formula & space group & system & theory & remark & cobalt-59 electric quadrupole coupling constant eQV_zz/h [MHz] & electric field gradient asymmetry parameter \\
\hline
anatase TiO2 & I41/amd & Co on Ti's site, charge 0, spin 1/2, about C2v symmetry, nucleus: Co with 6 O at 1.77 to 1.92 Å, part of the defect and with the most spin & HSE06 & not checked against measurements; a lower, rearranged state exists & -153 & 0.37 \\